HSE06 gives the (001) surface plane of CdTlBr3 (Pnma, No. 62) (15.2 Å thick film) an ionization potential of 6.86 eV. HSE06 predicts that the (100) surface plane of AlCu2BSe4 (I-4, No. 82) (13.4 Å thick film) has an ionization potential of 6.18 eV. GGA-PBEsol gives a 2D slab of ordered MoTe0.25Se0.5S1.25 (remark: doubtful) an ionization potential of 5.41 eV. r²SCAN gives the (11-20) surface plane of dipotassium ditelluride (P6_3/mmc, No. 194) (8.3 Å thick film) an ionization potential of 3.97 eV. HSE06 predicts that a 2D slab of PtSnZrS6 (Cm, No. 8) (1-layer) has an ionization potential of 7.02 eV. HSE06 gives the (100) surface of Cs2CuAuBr6 (I4/mmm) (11.3 Å film) an ionization potential of 6.45 eV. HSE06 predicts that the (010) surface plane of HoNa3Cl6 (P2_1/c, No. 14) (3.6 Å thick film) has an ionization potential of 7.56 eV. r²SCAN+D4+SOC gives the (11-20) surface plane of In5N4P (R3m, No. 160) (3.6 Å thick film) an ionization potential of 5.52 eV.